First-principles data

Crystal; Space group; System; Method; Remark; Substitutional energy [eV]
PtPd9Ag2; P4/mmm; Zn substituting for Ag, 1 in 4; r2SCAN meta-GGA; -; -1.28
tetragonal AgCuInGaSe₄; I4̄, No. 82; substitutional Hg on the In site (Hg_In), 1 in 4; HSE06 hybrid DFT; doubtful: it includes the strain energy of another functional's geometry; 1.81
orthorhombic ordered RuCl₂.₅I₀.₅; Amm2, No. 38; substitutional Pt on the Ru site (Pt_Ru), 1 in 8; r2SCAN meta-GGA; doubtful: it includes the strain energy of another functional's geometry; 0.71
antiperovskite Ba3SnO; Pm-3m; H substituting for O, 1 in 8; r2SCAN meta-GGA; -; 5.17
tetragonal Ni₂GaSi; P4/mmm, No. 123; substitutional Pd on the Ni site (Pd_Ni), 1 in 16; MACE-MPA-0 (machine-learned potential); -; 0.15
Sn2AsTe; P-3m1; P substituting for Te (site 2 of 2), 1 in 9; HSE06 hybrid DFT; -; 0.82
lanthanum zirconate pyrochlore; -; substitutional Sn on the Zr site (Sn_Zr), 1 in 8; r2SCAN meta-GGA; -; 5.48
tetragonal ordered In₀.₆Ga₀.₄N; I4̄m2, No. 119; substitutional Ge on the Ga site (Ge_Ga), 1 in 10; r2SCAN+D3(BJ)-ATM; -; 1.09
stannite-type Cu₂HgGeS₄; -; substitutional Te on the Ge site (Te_Ge), 1 in 4; HSE06 hybrid DFT; -; 2.99
Hg3SSe2; Cc; Zn substituting for Hg (site 3 of 3), 1 in 18; SG4; doubtful: it includes the strain energy of another functional's geometry; -0.86
tetragonal MgZnSi₂P₄; I4̄, No. 82; substitutional In on the Mg site (In_Mg), 1 in 5; GGA-PBEsol; -; 1.50
hexagonal Hf₄CuGaC₂; P6̄m2, No. 187; substitutional Li on the Cu site (Li_Cu), 1 in 4; r2SCAN meta-GGA; -; 0.71
cubic AgCuSn; F4̄3m, No. 216; substitutional In on the Ag site (In_Ag), 1 in 8; optPBE-vdW; doubtful: it includes the strain energy of another functional's geometry; -0.27
hexagonal Mg₄IrRhGe₂; P6̄m2, No. 187; substitutional Al on the Ge site (Al_Ge) (next to 3 Ir), 1 in 8; GGA-PBEsol; -; -0.08
kesterite CZTSe; -; substitutional Hf on the Cu site (Hf_Cu) (site 1 of 2), 1 in 10; PET-MAD-S 1.6 (machine-learned potential); -; -0.10
rhombohedral WTi₂VC₄; R3̄m, No. 166; substitutional Zr on the W site (Zr_W), 1 in 4; GGA-PBEsol; -; -1.29